Calculated properties

Crystal & Symmetry & Theory & Electron effective mass [m_e] \\
\hline
BiCu3O2(SeO3)2Br & Pmmn & r2SCAN+rVV10 & 1.90 \\